formula  space group  case  functional  remark  result  measured
Ni₉Pd₂Li  P-3m1  -  DFT (PBEsol)  -  density of electronic states g(E) within roughly 0.4 eV on either side of the Fermi level 1.337 states/eV per atom; degree of spin polarisation around E_F -55.88 %; Voigt–Reuss–Hill shear modulus 91.66 GPa; Young's modulus (Voigt–Reuss–Hill average) 237.5 GPa; stiffness matrix element C11 349.9 GPa; stiffness matrix element C12 134.0 GPa  -
TaSrP₂O₈  C2/m  biaxially strained by +1% in the (001) plane  WC  -  density of electronic states g(E) within roughly 0.4 eV on either side of the Fermi level 0.401 states/eV per atom  -
CoFe₂B₂  P2/m  -  hybrid DFT (HSE06)  -  density of electronic states g(E) within roughly 0.4 eV on either side of the Fermi level 0.277 states/eV per atom; degree of spin polarisation around E_F -48.30 %  -
In₃Al₂NAs₄  Cm  -  DFT (PBEsol)  -  density of electronic states g(E) within roughly 0.4 eV on either side of the Fermi level 0.045 states/eV per atom; Voigt–Reuss–Hill shear modulus 33.87 GPa; Young's modulus (Voigt–Reuss–Hill average) 87.63 GPa; ω_max(Γ) of the simulation cell 654.6 cm⁻¹; ΔE_mix vs. Imm2 In₅NAs₄ and Imm2 Al₅NAs₄ -5.220 meV/atom; isotropic Poisson ratio (VRH) 0.294  -
ordered TaSe₀.₇₅S₁.₂₅  P3m1  -  rVV10  -  density of electronic states g(E) within roughly 0.4 eV on either side of the Fermi level 0.500 states/eV per atom; Voigt–Reuss–Hill shear modulus 28.83 GPa; Young's modulus (Voigt–Reuss–Hill average) 71.32 GPa; stiffness matrix element C11 144.5 GPa; stiffness matrix element C12 29.71 GPa; stiffness matrix element C13 15.23 GPa  -
CuGe2As3  Cc  on the lattice of CuSn2As3  vdW-DF3-opt2  -  density of electronic states g(E) within roughly 0.4 eV on either side of the Fermi level 0.196 states/eV per atom  -
Nb₃Te₄  P6₃/m  -  vdW-DF3-opt2  -  density of electronic states g(E) within roughly 0.4 eV on either side of the Fermi level 0.465 states/eV per atom  -
AgNiCaSi₂  F222  -  DFT (PBEsol)  -  density of electronic states g(E) within roughly 0.4 eV on either side of the Fermi level 0.518 states/eV per atom  -
Fe₂CeP₂  I4/mmm  -  WC  -  density of electronic states g(E) within roughly 0.4 eV on either side of the Fermi level 1.393 states/eV per atom  -
ordered HfS₁.₂₅Te₀.₇₅  P3m1  -  rVV10  -  density of electronic states g(E) within roughly 0.4 eV on either side of the Fermi level 0.282 states/eV per atom; Voigt–Reuss–Hill shear modulus 18.39 GPa; Young's modulus (Voigt–Reuss–Hill average) 46.73 GPa; stiffness matrix element C11 99.48 GPa; stiffness matrix element C12 22.06 GPa; stiffness matrix element C13 13.40 GPa  -
Co₄Mn  I4/m  -  DFT (r2SCAN)  -  density of electronic states g(E) within roughly 0.4 eV on either side of the Fermi level 0.735 states/eV per atom; degree of spin polarisation around E_F -59.72 %; largest on-site spin moment 3.494 Bohr magnetons  -
Al₈AuPt₃  Pm-3m  -  DFT (r2SCAN)  -  density of electronic states g(E) within roughly 0.4 eV on either side of the Fermi level 0.354 states/eV per atom  -
TaZrB₄  P6/mmm  superlattice with 2/2 periodicity  DFT (r2SCAN)  -  density of electronic states g(E) within roughly 0.4 eV on either side of the Fermi level 0.186 states/eV per atom  -
ZrTi2N  C2/m  -  DFT (PBEsol)  -  density of electronic states g(E) within roughly 0.4 eV on either side of the Fermi level 0.602 states/eV per atom  -
Al₉HfTa₂  Fmmm  -  DFT (r2SCAN)  -  density of electronic states g(E) within roughly 0.4 eV on either side of the Fermi level 0.224 states/eV per atom  -
AlCo2Ni  P4/mmm  -  optB88-vdW  -  density of electronic states g(E) within roughly 0.4 eV on either side of the Fermi level 1.223 states/eV per atom; degree of spin polarisation around E_F -54.78 %; largest on-site spin moment 1.187 Bohr magnetons  -
CuSrBaO₂Se  I4/mmm  biaxially strained by +1.5% in the (001) plane  WC  -  density of electronic states g(E) within roughly 0.4 eV on either side of the Fermi level 0.392 states/eV per atom  -
CuAu-I-type MnPt  -  biaxially strained by +1.5% in the (110) plane  TM  -  density of electronic states g(E) within roughly 0.4 eV on either side of the Fermi level 0.471 states/eV per atom; largest on-site spin moment 3.780 Bohr magnetons  unstrained MnPt (P4/mmm): ordered moment 4.3 μB (for Mn, neutron diffraction)
Pt₃AlLa₄Ge₄  C2  -  DFT (PBEsol)  -  density of electronic states g(E) within roughly 0.4 eV on either side of the Fermi level 0.674 states/eV per atom; ω_max(Γ) of the simulation cell 356.5 cm⁻¹; ΔE_mix vs. I41md LaAlGe and I41md LaPtGe 14.10 meV/atom  -
GaTi₃C₂ MAX phase  -  -  DFT (r2SCAN)  -  density of electronic states g(E) within roughly 0.4 eV on either side of the Fermi level 0.277 states/eV per atom  -
Mg₂Ni₅CoC₂  I4/mmm  -  DFT (PBEsol)  -  density of electronic states g(E) within roughly 0.4 eV on either side of the Fermi level 0.685 states/eV per atom; degree of spin polarisation around E_F 1.23 %; Voigt–Reuss–Hill shear modulus 72.90 GPa; Young's modulus (Voigt–Reuss–Hill average) 194.4 GPa; ω_max(Γ) of the simulation cell 759.1 cm⁻¹; largest on-site spin moment 0.565 Bohr magnetons  -
NiHfSi₄  C2/m  -  r2SCAN+rVV10  -  density of electronic states g(E) within roughly 0.4 eV on either side of the Fermi level 0.324 states/eV per atom  -
RuWV₂Ta₂  P4mm  -  hybrid DFT (HSE06)  -  density of electronic states g(E) within roughly 0.4 eV on either side of the Fermi level 0.501 states/eV per atom; ω_max(Γ) of the simulation cell 323.7 cm⁻¹; ΔE_mix vs. P4/mmm Ta₄WRu and P4/mmm V₄WRu 26.99 meV/atom  -
AlMn₂LaMg  F222  -  r2SCAN+SOC  -  density of electronic states g(E) within roughly 0.4 eV on either side of the Fermi level 0.794 states/eV per atom; largest on-site spin moment 2.211 Bohr magnetons; maximum absolute local orbital moment 0.007 Bohr magnetons  -
NiMn₃As  P-4m2  -  DFT (PBEsol)  doubtful  density of electronic states g(E) within roughly 0.4 eV on either side of the Fermi level 0.902 states/eV per atom; ω_max(Γ) of the simulation cell 306.4 cm⁻¹; largest on-site spin moment 2.811 Bohr magnetons  -
Rh₃ScB₂  P6/mmm  -  DFT (PBEsol)  -  density of electronic states g(E) within roughly 0.4 eV on either side of the Fermi level 0.437 states/eV per atom  -
Ga₂AlLa₃Mg₃Si₃  C2  -  AM05  -  density of electronic states g(E) within roughly 0.4 eV on either side of the Fermi level 0.390 states/eV per atom  -
WMoTa₂S₈  P1  -  optB86b-vdW  doubtful: the cells may differ in a second way, such as a distortion that only some of them made, so their differences needn't come from the stated change  density of electronic states g(E) within roughly 0.4 eV on either side of the Fermi level 0.454 states/eV per atom  -
Nb2WPt  Immm  -  AM05  -  density of electronic states g(E) within roughly 0.4 eV on either side of the Fermi level 1.002 states/eV per atom  -
PtNiCr₂N  P4/mmm  -  BEEF-vdW  -  density of electronic states g(E) within roughly 0.4 eV on either side of the Fermi level 1.042 states/eV per atom; degree of spin polarisation around E_F 25.09 %; largest on-site spin moment 1.876 Bohr magnetons  -
Co₄Al₃Si₄  I-43m  keeping the Mg₃Co₄Si₄ lattice  MS-B86bl  -  density of electronic states g(E) within roughly 0.4 eV on either side of the Fermi level 0.419 states/eV per atom  -
Ru₂NiZr₂Hf  I4mm  -  DFT (PBEsol)  -  density of electronic states g(E) within roughly 0.4 eV on either side of the Fermi level 0.687 states/eV per atom; Voigt–Reuss–Hill shear modulus 63.14 GPa; Young's modulus (Voigt–Reuss–Hill average) 170.1 GPa; ω_max(Γ) of the simulation cell 226.9 cm⁻¹; isotropic Poisson ratio (VRH) 0.347; longitudinal acoustic velocity (polycrystalline average) 5.085 km/s  -